| compound | symmetry | theory | heat of formation [eV atom⁻¹] |
|---|---|---|---|
| ScBiTe3 | P21/m, #11 | r2SCAN+rVV10 | -0.83 |
| In2Zn3O4 | R-3m, #166 | DFT-r2SCAN | -1.42 |
| ZnAl2Te4 | I-4 | r2SCAN+rVV10 | -0.55 |
| Pd14CoHf4Sc | P4/m, #83 | DFT-PBEsol | -0.85 |
| Sn3AlInN4 | P3m1, #156 | r2SCAN+rVV10 | -0.33 |
| PtSnO | P-1 | r2SCAN+rVV10 | -1.12 |
| Zn5Au3La | P4/mmm, #123 | DFT-r2SCAN | -0.43 |
| Pt3Sb | Pm-3m | DFT-r2SCAN | -0.09 |
| CdCuO2 | P2/c, #13 | r2SCAN+U | -1.04 |
| CoGaB | C2/c | DFT-r2SCAN | -0.04 |
| VRu2Si | Fm-3m, #225 | DFT-r2SCAN | -0.64 |
| Ga5C4 | P21/c | DFT-r2SCAN | 0.05 |